Simulation summary

We ran DFT (r2SCAN) on K<sub>3</sub>NbO<sub>8</sub> [I-42m] (+1.2% biaxial strain in the (100) plane) and found that its atomic volume is 15.3 Å³/atom. When TlGaSeTe [Cm] is calculated with PET-OMat-S (machine-learned potential), the atomic volume is 32.2 Å³/atom.